{"compound": "solid Hf(C6H10NO)2(NEt2)2 (C6H10NO has SMILES CN=C(C)C=C(C)[O-])", "system": "molecular crystal, space group C2/c, 2 formula units per primitive cell, hypothetical packing copied from the Zr analogue", "method": "PBE0-D4//rev-vdW-DF2", "remark": "the same calculation in rev-vdW-DF2 missed its lab check on differences between like compounds", "sublimation enthalpy at 298 K [kJ/mol]": 108.4}
{"compound": "nickel disilicide", "space_group": "Fm-3m", "system": "Pd_i migration", "method": "optB86b-vdW on r2SCAN geometries", "remark": "not checked against measurements", "migration barrier (in all three dimensions) [eV]": 1.44, "solution energy at the highest saddle (against bulk Pd) [eV]": 2.88}
{"compound": "reaction MoH2Cp2* + O* → MoH2(Cp)* + cyclo[CH(O)CHCHCHCH]* on Mo(111)", "method": "RPBE//rev-vdW-DF2", "remark": "this method puts whole depositions too far uphill; an adsorbate's ring lies on the surface, and has nearly left its metal", "reaction energy (each species adsorbed separately) [eV]": 0.24}
{"compound": "polar orthorhombic (Pca21) HfO2 with Y on 3.12% of the cation sites and V on 3.12% of the cation sites", "system": "0 GPa, one Hf30YVO64 quasirandom supercell, spatially uniform +P to −P switching, cross-plane oxygen motion through Pbcm", "method": "DFT (LDA)", "remark": "not checked against measurements", "switching barrier [meV per formula unit]": 148.2, "energy of the reversed state relative to the start, with the dopants left in place [meV per formula unit]": -0.9, "spontaneous polarization (half the charge switched along c) [μC/cm²]": 69.9}
{"compound": "oxygen vacancy near the interface of silicon (110) with SiO2", "system": "5.0 Å into the amorphous SiO2 from interface 1, total charge 0, reaction: Si-Si + H2 → Si-H + H-Si", "method": "HISS", "remark": "one path at one site in one model; not checked against measurements", "forward barrier [eV]": 2.17, "reverse barrier [eV]": 2.91, "reaction energy (final less initial state) [eV]": -0.73}
{"compound": "single interstitial Co atom in a-La2Hf2O7", "system": "q = +1, midgap Fermi level, mean over the most stable site in each supercell", "method": "DFT-r2SCAN", "remark": "not checked against measurements; a learned potential made the glass; the glass settled further in some cells", "solution energy (against bulk Co) [eV]": 1.19, "solution energy (against a free Co atom) [eV]": -3.43}
{"compound": "the aqueous cleavage of the Si-O bond of SiF3-OSiH3 (a cluster model of SiO2) by HF", "system": "2 further explicit waters, etchant at 1 mol/L, associative path", "method": "PBE0-D3(BJ)/SMD//B3LYP-D4", "remark": "this method missed its lab check", "Gibbs energy of the reactant complex relative to the separated reactants (25 °C) [kJ/mol]": 26.0, "Gibbs energy of the first transition state relative to the separated reactants (Si-F forms and H transfer, 25 °C) [kJ/mol]": 32.6, "Gibbs energy of the first intermediate relative to the separated reactants (adduct, 25 °C) [kJ/mol]": 14.7, "Gibbs energy of the second transition state relative to the separated reactants (Si-O forms and H transfer, 25 °C) [kJ/mol]": 53.2, "Gibbs energy of the second intermediate relative to the separated reactants (adduct, 25 °C) [kJ/mol]": 17.3, "Gibbs energy of the third transition state relative to the separated reactants (Si-O breaks, 25 °C) [kJ/mol]": 40.3}
{"compound": "gas-phase protonolysis Al(N(CH3)2)3 + N2H4 → Al(N(CH3)2)2(NH2NH) + HN(CH3)2", "method": "PBE0-D3(BJ)//ωB97X-D3(BJ)", "reaction enthalpy at 298 K [kJ/mol]": 2.8}
{"compound": "fluorinated w-ZnO(10-10), 11.9 F nm⁻²", "system": "surface Zn atom (bonded to 3 F and O, and to Cl of the adsorbate; 1.3 Å below the adsorbate-free surface's top heavy atom) beside intact adsorbed MoO2Cl2, coverage = 0.75/nm2", "method": "r2SCAN on r2SCAN+rVV10 geometries", "remark": "the surface is metastable, as it has a lower form; partly dissociated, with a bond stretched by over 18%; at best metastable, as a reacted form is lower; a bond of the surface opens", "Bader charge of Zn (ground state) [e]": 1.42, "Bader charge of Zn (with the core hole, counting its charge) [e]": 2.02}
{"compound": "germanium", "system": "oxygen at an interstitial site paired with aluminum on a lattice site, most stable geometry for each charge state", "method": "DD-r2SCAN", "relaxation volume (charge -1, Fermi level at the valence band top) [Å³]": 15.8, "relaxation volume (charge -1, Fermi level at the conduction band bottom) [Å³]": 8.0, "slope of the formation energy with tensile biaxial strain in the (001) plane (charge -1, Fermi level at the valence band top, minimum over orientations) [meV/%]": -97, "slope of the formation energy with tensile biaxial strain in the (001) plane (charge -1, Fermi level at the valence band top, maximum over orientations) [meV/%]": -94, "slope of the formation energy with tensile strain under uniaxial stress along [110] (charge -1, Fermi level at the valence band top, minimum over orientations) [meV/%]": -82, "slope of the formation energy with tensile strain under uniaxial stress along [110] (charge -1, Fermi level at the valence band top, maximum over orientations) [meV/%]": -12}
{"compound": "4H-silicon carbide", "system": "sulfur on the carbon site paired with boron on the carbon site, 4H polytype, charge 0, spin 1/2, on the hexagonal site of C and the quasi-cubic site of C, about C1 symmetry, nucleus: Si with 3 C at 1.84 Å and 1 S at 2.28 Å, with the most spin", "method": "PBEsol on HSE06 geometries", "remark": "probably depends on the cell's size; the isotropic part lacks core polarization", "isotropic ²⁹Si hyperfine coupling a [MHz]": -33.1, "axial ²⁹Si hyperfine coupling b (A∥ = a + 2b) [MHz]": -21.1}
{"compound": "H/Si0.5Ge0.5(100)-p(2×2) (buckled dimers) at 6.5 H nm⁻², from the clean surface", "system": "removal of one surface atom as SiH4(g), A = 1.23 nm² per surface cell", "method": "HSE06//r2SCAN+rVV10", "remark": "not checked against measurements; an upper bound; one random arrangement of the alloy", "removal energy (at the easiest site found, with any ligands taken from the surface) [eV]": 4.03}
{"compound": "O interstitial near SiO2 on polar-face 4H-SiC", "system": "SiO2/4H-SiC(000-1) C-face interface 2, 5.0 Å into the amorphous SiO2, neighbours 2 Si at q = 0 and 2 Si at q = -2", "method": "HISS", "remark": "one site in one model; includes a wider rearrangement of the stack; the defect moves or rebonds away from this site; not converged with the cell's size; its depth differs with its charge; the same calculation in HSE06 missed its lab check", "transition level above valence band of 4H-SiC (-1/-2) [eV]": 2.51}
{"compound": "corundum (alumina)", "system": "yttrium on the aluminum site paired with carbon on the oxygen site, charge +1, spin 1/2, about C1 symmetry, nucleus: Al with 5 O at 1.84 to 1.99 Å and 1 C at 1.98 Å, 1.98 Å from the atom with the most spin", "method": "DFT-HSE06", "remark": "a lower, rearranged state exists; the isotropic part lacks core polarization", "principal ²⁷Al hyperfine value (smallest in size) [MHz]": -32.4, "principal ²⁷Al hyperfine value (middle in size) [MHz]": -33.8, "principal ²⁷Al hyperfine value (largest in size) [MHz]": -35.0}
{"compound": "Ir(111) with no preadsorbed species", "system": "band of the O-H stretch of weakly hydrogen-bonded OH bonded to two Ir (one mode per cell) at the reacting site after the step H2O → OH* + H* (H2O dissociates at a bond to H), A_cell = 1.0 nm²", "method": "r2SCAN+rVV10", "remark": "such values missed their lab check in r2SCAN+rVV10; the product may have lower forms; rough for a hydrogen-bonded group", "anharmonic wavenumber (Morse estimate) [cm-1]": 3406}
{"compound": "aqueous cleavage of the B-O bond of [BF3-OSiH3]⁻ (a cluster model of borosilicate glass) by acid hydrolysis with H3O⁺", "system": "3 additional explicit water molecules, 1 M etchant, direct pathway without adduct formation", "method": "DLPNO-CCSD(T)/CBS//B3LYP-D4 plus ωB97M-V/SMD solvation", "remark": "this method missed its lab check; the change with temperature is unreliable", "log10 of the Eyring rate per bond in s⁻¹ (80 °C, 1 mol/L of etchant)": -2.4, "log10 of the Eyring rate per bond in s⁻¹ (160 °C, 1 mol/L of etchant)": -0.9}
{"compound": "In-Ga-Zn oxide (amorphous, 5:1:3 metal atomic ratio)", "system": "In atom (bonded to 6 O at 2.11 to 2.34 Å), quenched sample no. 5, free of defects", "method": "DFT-r2SCAN", "remark": "such values missed their lab check, which had only other elements; a learned potential made the glass", "quadrupole coupling C_Q of ¹¹⁵In [MHz]": -114, "field-gradient asymmetry η": 0.30}
{"compound": "monoclinic hafnium oxide", "system": "strontium on the hafnium site paired with sulfur on the oxygen site, charge +1, spin 1/2, on the O site with 3 Hf at a mean 2.08 Å, about C1 symmetry, nucleus: Sr with 6 O at 2.25 to 2.51 Å and 1 S at 2.74 Å, part of the defect, 2.74 Å from the atom with the most spin", "method": "DD-PBE0 on HSE06 geometries", "remark": "this charge is never the stable one; the isotropic part lacks core polarization", "isotropic ⁸⁷Sr hyperfine coupling a [MHz]": -0.41, "axial ⁸⁷Sr hyperfine coupling b (A∥ = a + 2b) [MHz]": -2.15}
{"compound": "gallium arsenide", "space_group": "F-43m", "system": "ordered substitutional alloy with Bi occupying 1/8 of the As sites, charge-neutral Ga8As7Bi cell with F-43m symmetry, under [111] uniaxial tensile stress, remaining stresses zero", "method": "DFT-r2SCAN", "strain energy (at 1% tensile strain) [meV/atom]": 0.9, "strain energy (at 2.5% tensile strain) [meV/atom]": 5.7, "strain energy (at 5% tensile strain) [meV/atom]": 22.2, "strain energy (at 7.5% tensile strain) [meV/atom]": 48.0, "strain energy (at 10% tensile strain) [meV/atom]": 81.3, "strain energy (at 12.5% tensile strain) [meV/atom]": 119.9}
{"compound": "silicon", "system": "carbon at an interstitial site paired with gold on a lattice site, overall spin moment 2 μB when the defect charge is +1, 1 μB when it is 0", "method": "r2SCAN + one-dimensional multiphonon theory with HSE06 coupling", "remark": "the same atoms are lower as another defect; the spin is unsure; such values missed their lab check badly, and real capture can be far faster", "direct multiphonon capture cross-section at 300 K (hole capture at charge 0) [cm²]": 9.4e-15}
{"compound": "Si–Si oxidation in SiF3–Si(OH)3 (Si cluster model) by CH3COOOH(aq)", "system": "stepwise oxidative pathway, 1 M etchant, 3 added explicit waters", "method": "ωB97M-V/SMD//B3LYP-D4", "remark": "this method missed its lab check", "Gibbs energy of the reactant complex relative to the separated reactants (25 °C) [kJ/mol]": 9.0, "Gibbs energy of the first transition state relative to the separated reactants (Si-O forms and H transfer, 25 °C) [kJ/mol]": 26.2, "Gibbs energy of the intermediate relative to the separated reactants (adduct, 25 °C) [kJ/mol]": 12.3, "Gibbs energy of the second transition state relative to the separated reactants (Si-O forms, Si-Si breaks, O-O breaks and H transfer, 25 °C) [kJ/mol]": 35.2, "Gibbs energy of the product complex relative to the separated reactants (25 °C) [kJ/mol]": -575.7}
{"compound": "amorphous Ga-Zn mixed oxide with a molar Ga-to-Zn ratio of 5:1", "system": "Ga atom (bonded to 4 O at 1.82 to 1.89 Å), quenched sample no. 6, free of defects", "method": "DFT-r2SCAN", "remark": "such values missed their lab check; a learned potential made the glass; the sign means little, as η is near 1", "quadrupole coupling C_Q of ⁷¹Ga [MHz]": -14.1, "field-gradient asymmetry η": 0.92}
{"compound": "H_i defect in amorphous In-Ga-Zn oxide, cation ratio In:Ga:Zn = 2:1:2", "system": "average over 3 sites with 2 In around the site", "method": "DFT-HSE06", "remark": "a learned potential made the glass; not checked against measurements; in r2SCAN it would probably ionise first at some sites", "lowest single-hop barrier (charge -1, H moves among the metals) [eV]": 0.85}
{"compound": "free-standing (100) slab of polar orthorhombic (Pca21) Hf0.5Zr0.5O2 with 6 cation layers", "system": "polar axis c, Hf and Zr in alternate planes, 1×2 cell, bare, doped with 1 N for O and 1 F for O per 51 Å² cell, dopants in the outermost cation layer at the face with the lower vacuum level before doping", "method": "LDA on r2SCAN+rVV10 geometries", "remark": "the same calculation in r2SCAN+rVV10 missed its lab check; the doped film is only metastable; the doped film is only metastable with the dopants in the middle", "segregation energy from the film's middle (negative if favorable) [eV per N]": -0.874}